S [Pnnm], +2.4% biaxial strain in the (010) plane; HSE12; calculated lowest direct band-gap energy E_dir 3.738 eV
ordered Au2Zn0.5Cd0.5O4 [F-43m]; SevenNet-l3i5 (machine-learned potential) (remark: without LO-TO splitting); highest-frequency Γ mode without LO–TO splitting 495 cm-1
KNaBeGeCl6 [R3], +2% biaxial strain in the (0001) plane; PET-OMat-S+D3(BJ) (machine-learned potential); cell volume per atom 27.7 Å3/atom
MnCo7 [Fm-3m], 6 GPa; GGA-PBEsol; total magnetic moment per atom 1.38 μ_B/atom